DFT results

| compound | case | functional | remark | result |
|---|---|---|---|---|
| NH$_3$* → NH$_2$* + H*, Al/Cu-terminated η2-CuAl(001), axes b < c < a | - | rev-vdW-DF2 | not checked against measurements | energy change of the surface reaction, each species adsorbed on its own -0.35 eV |
| Rh(acac)2(ads) + O(ads) → Rh(acac)(ads) + CH$_3$C(O)$_2$CHC(CH$_3$)O(ads) on Rh(100) | acac: acetylacetonate | r2SCAN+rVV10//rev-vdW-DF2 | this method puts whole depositions too far uphill | energy change of the surface reaction, each species adsorbed on its own 0.48 eV |
| Si(110) with a single hydrogen atom chemisorbed on each first-layer silicon atom | etch step F2(g) → F (on a further H) + F (on a further Si), with the surface's Si-H parted, which frees HF (the first reaction of F2 near the Si-H end group's bond of (*Si)(*SiH)2SiH), 1.25 nm² slab model | r2SCAN+rVV10 | not checked against measurements | reaction energy ΔE$_r$ (product relative to isolated reactants) -6.96 eV |
| clean GaAs(001)-β2(2×4) | reaction CBr4(g) → CBr3* + Br* (dissociative adsorption) at the two atoms of one dimer (bare As and bare As), the dimer is a top one, 2.55 nm² cell | RPBE//r2SCAN+rVV10 | not checked against measurements | ΔE$_{rxn}$ from the separated reactants to the product 0.15 eV |
| the reaction H2O* → OH* + H* on Mo(110) precovered with 4.5 N(CH3)2 per nm² | 1.12 nm² cell | RPBE//rev-vdW-DF2 | not checked against measurements | energy change of the surface reaction, each species adsorbed on its own -1.07 eV |
| reaction Ta((CH3)3CN)(N(CH3)2)2(NH)* + H* → Ta((CH3)3CN)(N(CH3)2)(NH)* + HN(CH3)2* on N-terminated ε-TaN(10-11) | - | RPBE//rev-vdW-DF2 | this method puts whole depositions too far uphill | energy change of the surface reaction, each species adsorbed on its own -0.69 eV |
| reaction HI* → H* + I* on Ru(0001) precovered with 1.9 (EtCp) per nm² | lateral cell area: 1.59 nm² | RPBE//rev-vdW-DF2 | not checked against measurements | energy change of the surface reaction, each species adsorbed on its own -1.96 eV |
| reaction Cu(P(CH3)3)(Cp)* → Cu(Cp)* + P(CH3)3* on Cu(111) | - | r2SCAN+rVV10//rev-vdW-DF2 | this method puts whole depositions too far uphill | energy change of the surface reaction, each species adsorbed on its own -0.30 eV |